Simulation summary

Ga4Se3S (Cm), sheet, 2 layers by GLLB-SC -> direction-averaged hole mass m_h (harmonic mean) 2.981 m_0
Y2ScAl3N6 (C2/m, #12) by LDA -> direction-averaged hole mass m_h (harmonic mean) 0.471 m_0
CsKY2Cd2N4 (I-42m, #121) by PW91 (remark: doubtful: the gap is so narrow that the bands may be inverted) -> direction-averaged hole mass m_h (harmonic mean) 1.847 m_0
Cu2InAlO4 (C2/m, #12) by PBEsol (remark: doubtful) -> direction-averaged hole mass m_h (harmonic mean) 2.953 m_0
ordered Hf0.5Ti0.5S2 (P2/m, #10), two-dimensional (2D) nanosheet, layer count 2 by r²SCAN -> direction-averaged hole mass m_h (harmonic mean) 0.223 m_0
YScInN3 (I4mm) by revTPSS -> direction-averaged hole mass m_h (harmonic mean) 0.363 m_0
1T-HfS2 (P-3m1) by PBE+D3(BJ) -> direction-averaged hole mass m_h (harmonic mean) 0.665 m_0
HfSSe (P3m1, #156), two-dimensional (2D) nanosheet, 1-layer by r²SCAN -> direction-averaged hole mass m_h (harmonic mean) 0.221 m_0
BaSrIn2O5 (Cm) by PBE (remark: doubtful) -> direction-averaged hole mass m_h (harmonic mean) 0.796 m_0
KTlAg6Se4 (Cm, #8) by r²SCAN (remark: doubtful) -> direction-averaged hole mass m_h (harmonic mean) 0.478 m_0
InGa2Al3AsP5 (Cm, #8) by r²SCAN -> direction-averaged hole mass m_h (harmonic mean) 0.330 m_0, enthalpy of mixing ΔH_mix from the Cm end members InGa2Al3As6 and InGa2Al3P6 5.878 meV/atom
AlInGa6Sb8 (F-43m, #216) by r²SCAN -> direction-averaged hole mass m_h (harmonic mean) 0.064 m_0, enthalpy of mixing ΔH_mix from the P-43m end members AlGa3Sb4 and InGa3Sb4 2.463 meV/atom